Computed values

* CoPtAl2 [P4/mmm]: PET-OMat-S (machine-learned potential) (remark: doubtful: the cell and its end members may not have kept one structure) excess enthalpy over a mechanical mixture of Pm-3m CoAl and Pm-3m PtAl 9.591 meV per atom